DFT results

Q: What does DFT-r2SCAN give for an In atom (bonded to 5 O; 2.69 Å from the defect) at an O vacancy holding two H (charge +2; as one H on metal and a hydroxyl; the missing O was bonded to 3 In; nearest metals In at 1.9 Å, In at 2.2 Å, In at 2.7 Å, In at 3.1 Å and In at 3.3 Å) in amorphous InZnO_x (In/Zn = 5/1) (remark: not checked against measurements; a learned potential made the glass; without the cell's charged background, about 0.2 eV higher per unit of positive charge; with the core hole its sign may differ)?
A: The initial-state In 1s binding energy relative to the average for indium in the defect-free film is 0.14 eV and the initial-state contribution to the In 1s binding energy shift, referenced to the same atom with no defect present is 0.20 eV.

Q: What does DFT-r2SCAN give for an In atom (bonded to 6 O; 3.86 Å from the defect) at an O vacancy holding one H (charge +1; as H on metal; the missing O was bonded to 1 In and 2 Zn; nearest metals Zn at 1.9 Å, Zn at 2.0 Å, In at 2.1 Å, In at 3.3 Å and Ga at 3.4 Å) in amorphous phase of In-Ga-Zn-O with 3:1:2 cation stoichiometry (remark: not checked against measurements; a learned potential made the glass; without the cell's charged background, about 0.2 eV higher per unit of positive charge; with the core hole its sign may differ)?
A: The initial-state In 1s binding energy relative to the average for indium in the defect-free film is -0.22 eV and the initial-state contribution to the In 1s binding energy shift, referenced to the same atom with no defect present is 0.02 eV.

Q: What does DFT-r2SCAN give for an In atom (bonded to 5 O; 3.96 Å from the defect) at interstitial H (charge -1; as a hydroxyl; nearest metals Ga at 2.5 Å, In at 2.7 Å, Ga at 3.1 Å, In at 3.2 Å and Ga at 3.2 Å) in amorphous InGaO_x (In/Ga = 1/2) (remark: not checked against measurements; a learned potential made the glass; the structure isn't a minimum in HSE06; metals trap two of the electrons, and in HSE06 such forms are almost never as stable as charge +1; includes a lasting rearrangement of the glass; without the cell's charged background, about 0.2 eV higher per unit of positive charge; with the core hole its sign may differ)?
A: The initial-state In 1s binding energy relative to the average for indium in the defect-free film is 0.01 eV and the initial-state contribution to the In 1s binding energy shift, referenced to the same atom with no defect present is -0.38 eV.

Task: estimate the DFT-r2SCAN result for an In atom (bonded to 6 O; 3.75 Å from the defect) at an O vacancy with one H 2.2 Å away (charge -1; as H on metal; the missing O was bonded to 4 In; the metals nearest to the vacant site are In at 1.8 Å, In at 2.0 Å, In at 2.4 Å, In at 2.6 Å and In at 3.7 Å) in amorphous phase of In-Ga-Zn-O with 3:1:1 cation stoichiometry (remark: not checked against measurements; a learned potential made the glass; it may ionize in a larger cell; metals trap two of the electrons, and in HSE06 such forms are almost never as stable as charge +1; without the cell's charged background, about 0.2 eV higher per unit of positive charge; with the core hole its sign may differ).
Answer: initial-state In 1s binding energy relative to the average for indium in the defect-free film 0.12 eV and initial-state contribution to the In 1s binding energy shift, referenced to the same atom with no defect present 0.06 eV

Q: What does DFT-r2SCAN give for an In atom (bonded to 6 O; 3.41 Å from the defect) at interstitial H (charge -1; as H on metal; nearest metals Zn at 1.8 Å, In at 1.9 Å, In at 2.9 Å, In at 3.3 Å and In at 3.4 Å) in amorphous phase of In-Ga-Zn-O with 10:1:1 cation stoichiometry (remark: not checked against measurements; a learned potential made the glass; the structure isn't a minimum in HSE06; usually not the lowest form at this charge; without the cell's charged background, about 0.2 eV higher per unit of positive charge; with the core hole its sign may differ)?
A: The initial-state In 1s binding energy relative to the average for indium in the defect-free film is 0.19 eV and the initial-state contribution to the In 1s binding energy shift, referenced to the same atom with no defect present is 0.04 eV.

Q: What does DFT-r2SCAN give for an In atom (bonded to 5 O; 3.01 Å from the defect) at interstitial H (charge -1; as a hydroxyl; nearest metals Zn at 2.5 Å, Zn at 2.7 Å, In at 2.7 Å, In at 3.0 Å and In at 3.0 Å) in amorphous In-Zn oxide (In:Zn = 2:1) (remark: not checked against measurements; a learned potential made the glass; the structure isn't a minimum in HSE06; it may ionize in a larger cell; metals trap two of the electrons, and in HSE06 such forms are almost never as stable as charge +1; includes a lasting rearrangement of the glass; without the cell's charged background, about 0.2 eV higher per unit of positive charge; with the core hole its sign may differ)?
A: The initial-state In 1s binding energy relative to the average for indium in the defect-free film is 0.15 eV and the initial-state contribution to the In 1s binding energy shift, referenced to the same atom with no defect present is 0.45 eV.

Task: estimate the DFT-r2SCAN result for an In atom (bonded to 7 O; to 6 O without the defect; 3.79 Å from the defect) at an O vacancy holding one H (charge -1; as H on metal; the missing O was bonded to 2 In and 2 Ga; nearest metals Ga at 1.8 Å, In at 2.3 Å, In at 2.6 Å, Ga at 3.4 Å and Ga at 3.5 Å) in amorphous InGaO_x (In/Ga = 3/1) (remark: not checked against measurements; a learned potential made the glass; the structure isn't a minimum in HSE06; it may ionize in a larger cell; metals trap two of the electrons, and in HSE06 such forms are almost never as stable as charge +1; includes a lasting rearrangement of the glass; without the cell's charged background, about 0.2 eV higher per unit of positive charge; with the core hole its sign may differ).
Answer: initial-state In 1s binding energy relative to the average for indium in the defect-free film 0.07 eV and initial-state contribution to the In 1s binding energy shift, referenced to the same atom with no defect present 0.01 eV

Q: What does DFT-r2SCAN give for an In atom (bonded to 4 O; to 5 O without the defect; 2.41 Å from the defect) at an O vacancy holding one H (charge +1; as H on metal; the missing O was bonded to 2 In and 2 Zn; nearest metals Zn at 1.9 Å, Zn at 2.2 Å, In at 2.4 Å, In at 2.4 Å and Zn at 3.1 Å) in amorphous InZnO_x (In/Zn = 1/3) (remark: not checked against measurements; a learned potential made the glass; without the cell's charged background, about 0.2 eV higher per unit of positive charge; with the core hole its sign may differ)?
A: The initial-state In 1s binding energy relative to the average for indium in the defect-free film is 0.54 eV and the initial-state contribution to the In 1s binding energy shift, referenced to the same atom with no defect present is 0.45 eV.

Q: What does DFT-r2SCAN give for an In atom (bonded to 6 O; to 5 O without the defect; 2.35 Å from the defect) at an O vacancy (charge +2; the missing O was bonded to 1 In and 2 Ga; nearest metals Ga at 1.7 Å, In at 2.3 Å, Ga at 2.9 Å, Ga at 3.0 Å and In at 3.5 Å) in amorphous In-Ga-Zn oxide (In:Ga:Zn = 3:2:1) (remark: not checked against measurements; a learned potential made the glass; without the cell's charged background, about 0.2 eV higher per unit of positive charge; with the core hole its sign may differ)?
A: The initial-state In 1s binding energy relative to the average for indium in the defect-free film is 0.26 eV and the initial-state contribution to the In 1s binding energy shift, referenced to the same atom with no defect present is 0.09 eV.

Task: estimate the DFT-r2SCAN result for an In atom (bonded to 5 O; to 6 O without the defect; 2.34 Å from the defect) at an O vacancy (charge 0; the missing O was bonded to 3 In and 1 Zn; nearest metals In at 2.2 Å, In at 2.3 Å, Zn at 2.4 Å, Zn at 3.2 Å and Zn at 3.2 Å) in amorphous phase of In-Ga-Zn-O with 2:1:3 cation stoichiometry (remark: not checked against measurements; a learned potential made the glass; it may ionize in a larger cell; includes a lasting rearrangement of the glass; with the core hole its sign may differ).
Answer: initial-state In 1s binding energy relative to the average for indium in the defect-free film 0.49 eV and initial-state contribution to the In 1s binding energy shift, referenced to the same atom with no defect present 0.36 eV

Q: What does DFT-r2SCAN give for an In atom (bonded to 6 O; 3.82 Å from the defect) at an O vacancy holding one H (charge +1; as H on metal; the missing O was bonded to 3 In and 1 Ga; nearest metals In at 2.2 Å, In at 2.2 Å, In at 2.2 Å, Ga at 2.3 Å and Ga at 4.0 Å) in amorphous In-Ga oxide (In:Ga = 2:1) (remark: not checked against measurements; a learned potential made the glass; without the cell's charged background, about 0.2 eV higher per unit of positive charge; with the core hole its sign may differ)?
A: The initial-state In 1s binding energy relative to the average for indium in the defect-free film is -0.22 eV and the initial-state contribution to the In 1s binding energy shift, referenced to the same atom with no defect present is 0.06 eV.

Task: estimate the DFT-r2SCAN result for an In atom (bonded to 5 O; 3.46 Å from the defect) at an O vacancy with one H 2.2 Å away (charge -1; as H on metal; the missing O was bonded to 1 In, 1 Ga and 1 Zn; the metals nearest to the vacant site are In at 1.6 Å, Ga at 1.7 Å, Zn at 2.5 Å, Zn at 2.7 Å and Ga at 3.7 Å) in am-InGaZnO4 (remark: not checked against measurements; a learned potential made the glass; metals trap two of the electrons, and in HSE06 such forms are almost never as stable as charge +1; without the cell's charged background, about 0.2 eV higher per unit of positive charge; with the core hole its sign may differ).
Answer: initial-state In 1s binding energy relative to the average for indium in the defect-free film -0.07 eV and initial-state contribution to the In 1s binding energy shift, referenced to the same atom with no defect present -0.03 eV